First-principles data

According to PET-MAD-S 1.6 (machine-learned potential), Al2InP2As in P3m1 has a lowest optical phonon frequency at Γ (imaginary shown as negative) of 35.51 cm⁻¹.

At the EAM (force field) level, Al3Ag3Co in R3m shows a lowest optical phonon frequency at Γ (imaginary shown as negative) of 35.24 cm⁻¹.

At the PET-OMAD-S (machine-learned potential) level, WTaHfN3 in P3m1 shows a lowest optical phonon frequency at Γ (imaginary shown as negative) of 101.5 cm⁻¹.

At the PET-OMat-S (machine-learned potential) level, Ru7Mn3 in P3m1 shows a lowest optical phonon frequency at Γ (imaginary shown as negative) of 52.78 cm⁻¹.

At the DFT-HSE06 level, Ta2HfSiC4 in P3m1 shows a lowest optical phonon frequency at Γ (imaginary shown as negative) of 65.14 cm⁻¹.

At the DFT-PBEsol level, InCo2Fe in P4/mmm shows a lowest optical phonon frequency at Γ (imaginary shown as negative) of 92.68 cm⁻¹.

According to DFT-PBEsol, CaAgGa3 in I-4m2 has a lowest optical phonon frequency at Γ (imaginary shown as negative) of 57.46 cm⁻¹.

At the DFT-PBEsol level, CrRh2Ni9 in P4/mmm shows a lowest optical phonon frequency at Γ (imaginary shown as negative) of 110.0 cm⁻¹.